Computed values

AlN, vacancy–zinc defect pair (V$_{\mathrm{N}}$–Zn$_{\mathrm{Al}}$), M$_{tot}$ = 1 μ_B at q = -1, M$_{tot}$ = 0 μ_B at q = -2 by HISS (remark: such values missed their lab check) → vertical photoionization energy for electron emission from charge state -2 1.40 eV, vertical luminescence energy for valence-band hole capture, initial defect charge -2 5.21 eV
surface reaction SiCl$_{2}$N(CH$_{3}$)$_{2}$_ads → N(CH$_{3}$)$_{2}$_ads + SiCl$_{2}$_ads on Mo$_{5}$Si$_{3}$(110), Si termination by optB88-vdW//rev-vdW-DF2 (remark: the same calculation in rev-vdW-DF2 missed its lab check) → intrinsic activation energy of the surface step, from the adsorbed reactant 0.62 eV